DFT results

Sb4Te3 (space group R-3m, No. 166) by r²SCAN+rVV10 -> L* 88, a* value 1, yellowness (b*) -3, chroma C* 3
C14H8N6Ni2 (space group C2/c, No. 15) by r²SCAN+rVV10 -> Pugh's ductility index (B/G) 2.25, longitudinal wave velocity 4.45 km/s, transverse wave speed cT 2.35 km/s, mean sound velocity vm 2.63 km/s, characteristic Debye temperature Θ 358 K, minimal lattice thermal conductivity (k_min) 1.1 W/(m K)
SnSb4O12 (space group I4/mmm, No. 139) by r2SCAN meta-GGA -> enthalpy of formation -1.4 eV/atom
CsNpSe2 (space group P63/mmc, No. 194) by r²SCAN+rVV10 -> absolute difference between majority- and minority-spin VBM energies 1.85 eV, CBM offset between the two spin channels 0.42 eV